MnTi7O8(SO4)8 [P1] was studied in r2SCAN, where its density equals 2.96 g/cm³, its energy above competing phases equals 6 meV/atom and its cohesive energy equals 5.23 eV/atom.

Within r²SCAN+rVV10, Cu2TiSe3 [C2/m] is found to have a density of 5.97 g/cm³, an energy above competing phases of -11 meV/atom and a cohesive energy of 4.31 eV/atom.

Within r2SCAN, KNa2NiO2 [I4/mmm] is found to have a density of 3.01 g/cm³ and a cohesive energy of 3.44 eV/atom.

Within r2SCAN, NiIrSi [Pnma] is found to have a density of 12.69 g/cm³, an energy above competing phases of 44 meV/atom, a cohesive energy of 6.02 eV/atom and a states at Fermi level of 0.66 per eV per atom.

Within r2SCAN, Lu15Bi16ZrO48 [R3] is found to have a density of 9.30 g/cm³, an energy above competing phases of 67 meV/atom, a cohesive energy of 5.56 eV/atom and a states at Fermi level of 0.10 per eV per atom.

CaNi2Al [P63/mmc] was studied in r2SCAN, where its density equals 4.25 g/cm³, its energy above competing phases equals 41 meV/atom, its cohesive energy equals 4.10 eV/atom and its states at Fermi level equals 0.58 per eV per atom.

BaSr2V2O8 [R-3m] was studied in r2SCAN, where its density equals 4.77 g/cm³, its energy above competing phases equals 0 meV/atom and its cohesive energy equals 6.03 eV/atom.

Within r2SCAN, Zn2SiS4 [I-4] is found to have a density of 3.40 g/cm³, an energy above competing phases of 25 meV/atom and a cohesive energy of 3.64 eV/atom.

Within r2SCAN, ScMg2Pt [Fm-3m] is found to have a density of 6.78 g/cm³, an energy above competing phases of 172 meV/atom, a cohesive energy of 3.82 eV/atom and a states at Fermi level of 0.44 per eV per atom.

Within PBEsol, YHf2N3 [P-3m1] is found to have a density of 11.08 g/cm³, an energy above competing phases of 8 meV/atom and a states at Fermi level of 0.25 per eV per atom.

Within r2SCAN, Y3Pt4Ge6 [P21/m] is found to have a density of 9.96 g/cm³, an energy above competing phases of 0 meV/atom, a cohesive energy of 5.43 eV/atom and a states at Fermi level of 0.34 per eV per atom.

AlAsO4 [I-4] was studied in r2SCAN, where its density equals 2.82 g/cm³, its energy above competing phases equals 12 meV/atom and its cohesive energy equals 5.10 eV/atom. Experimentally, AlAsO4 (alarsite, P3121) has a density of 3.32 g/cm³.

KNb3O8 [Cmcm] was studied in r2SCAN, where its density equals 4.08 g/cm³, its energy above competing phases equals 4 meV/atom and its cohesive energy equals 6.42 eV/atom.

Mg8CrPd40Sb7 [I4/mmm] was studied in r2SCAN, where its density equals 9.47 g/cm³, its energy above competing phases equals 29 meV/atom, its cohesive energy equals 4.01 eV/atom and its states at Fermi level equals 0.35 per eV per atom.

Au3Zn [Pm-3m] was studied in r2SCAN, where its density equals 16.36 g/cm³, its energy above competing phases equals 26 meV/atom, its cohesive energy equals 3.06 eV/atom and its states at Fermi level equals 0.30 per eV per atom.

Pd7Au4Hg [P-1] was studied in r2SCAN, where its density equals 14.84 g/cm³, its energy above competing phases equals 5 meV/atom, its cohesive energy equals 3.70 eV/atom and its states at Fermi level equals 0.54 per eV per atom.

RbLuSe2 [R-3m] was studied in r²SCAN+rVV10, where its density equals 6.02 g/cm³, its energy above competing phases equals -187 meV/atom and its cohesive energy equals 4.68 eV/atom.

LuTi15O32 [P-4m2] was studied in r²SCANh, where its density equals 4.20 g/cm³ and its energy above competing phases equals 54 meV/atom.

Within r2SCAN, Ga2GeS4 [C2/m] is found to have a density of 4.06 g/cm³, an energy above competing phases of 182 meV/atom and a cohesive energy of 3.54 eV/atom.

PaP [Fm-3m] was studied in r2SCAN, where its density equals 9.82 g/cm³, its energy above competing phases equals -263 meV/atom, its cohesive energy equals 6.34 eV/atom and its states at Fermi level equals 0.81 per eV per atom.

Li7Pb2 [P-3m1] was studied in r2SCAN, where its density equals 4.63 g/cm³, its energy above competing phases equals -7 meV/atom, its cohesive energy equals 2.23 eV/atom and its states at Fermi level equals 0.22 per eV per atom. When Li7Pb2 (hexagonal, P321) is measured, the density is 4.59 g/cm³ (X-ray density, X-ray diffraction).

olivine-type CaYGaO4 was studied in r2SCAN, where its density equals 4.43 g/cm³, its energy above competing phases equals -17 meV/atom and its cohesive energy equals 6.00 eV/atom.

Within r2SCAN, SmNiSb2 [P4/nmm] is found to have a density of 8.18 g/cm³, an energy above competing phases of 48 meV/atom and a states at Fermi level of 0.57 per eV per atom.

Within r²SCAN+rVV10, HgAu2SnTe3S [Cm] is found to have a density of 7.84 g/cm³, an energy above competing phases of 129 meV/atom and a cohesive energy of 2.85 eV/atom.